Formula	Case	Method	Remark	k∥-conserving fraction of electron reflection	Interband reflection fraction for electrons
fcc Ir(111) under a thin melt-quenched SiC layer	layer of 45 atoms per nm², mean of 2 samples, 102 Å² surface cell	DFT-r2SCAN	not checked against measurements; a learned potential made the layer	0.52	0.45
H deposited randomly on bcc W(110) to an areal density of 7.9 atoms nm⁻² and annealed	mean of 2 realizations, slab cross-section 114 Å²	DFT-r2SCAN	not checked against measurements	0.80	0.13
annealed fcc Rh(111) surface with 4.0 randomly deposited O atoms per nm²	mean of 2 realizations, slab cross-section 100 Å²	DFT-r2SCAN	not checked against measurements	0.29	0.49
silicon-terminated (111) face of fluorite-structured CoSi₂ with 8.2 fluorine atoms per square nanometer added at random and subsequently annealed	2 samples averaged, outermost atomic plane 0.77 Å from the next (Co) plane at cleavage, simulation cell area 147 Å²	DFT-r2SCAN	not checked against measurements	0.60	0.49
Al-terminated θ-CuAl2(001) under a thin melt-quenched Al2O3 layer	layer areal density 49 atoms/nm², average of 2 samples, 144 Å² in-plane cell	DFT-r2SCAN	not checked against measurements; a learned potential made the layer	0.57	0.41
CsCl-type IrAl(110) with 7.9 H atoms/nm², randomly deposited and annealed	mean of 2 realizations, slab cross-section 101 Å²	DFT-r2SCAN	not checked against measurements; a wider cell would probably scatter more	0.78	0.08
annealed fcc Al(111) surface with 8.1 randomly deposited H atoms per nm²	mean of 2 realizations, slab cross-section 111 Å²	DFT-r2SCAN	not checked against measurements	0.36	0.10
face-centred cubic rhodium (100) with a thin melt-quenched Al₂O₃ cap layer	layer areal density 52 atoms/nm², average of 2 samples, 116 Å² in-plane cell	DFT-r2SCAN	not checked against measurements; a learned potential made the layer	0.48	0.42
Al-terminated CsCl-type NiAl(100) with 7.6 O atoms per nm², deposited at random and annealed	mean of 2 realizations, slab cross-section 131 Å²	DFT-r2SCAN	not checked against measurements	0.26	0.16
(10-11) surface of hexagonal close-packed ruthenium with one adsorbed hydrogen atom per surface cell	terminated with the top layer 0.34 Å above the second layer, surface cell area 105 Å²	DFT-r2SCAN	not checked against measurements	0.92	0.53
MnP-type NiSi(010) with one adsorbed S atom per cell	114 Å² surface cell	DFT-r2SCAN	not checked against measurements	0.63	0.41
bcc Mo(100) with one adsorbed Cl atom per cell	159 Å² surface cell	DFT-r2SCAN	not checked against measurements; the bare face reconstructs in this cell	0.77	0.39
Al₃Lu(111) (AuCu3 structure type) with 1 O_ads per cell	120 Å² surface supercell	DFT-r2SCAN	not checked against measurements	0.71	0.31
Al-terminated θ-CuAl2(110) with one surface Al vacancy per cell	cut with its top layer 1.35 Å above the next (Al) layer, termination variant 1, 163 Å² surface cell	DFT-r2SCAN	not checked against measurements	0.69	0.29
C54 TiSi2(001) with one adsorbed Ti atom per cell	157 Å² surface cell, with a the shortest axis and c the longest	DFT-r2SCAN	not checked against measurements; the bare face reconstructs in this cell; includes a change of the whole surface's reconstruction	0.33	0.53
face-centered cubic Cu(110) with one adsorbed Cl atom in each surface cell	108 Å² surface supercell	DFT-r2SCAN	not checked against measurements	0.84	0.00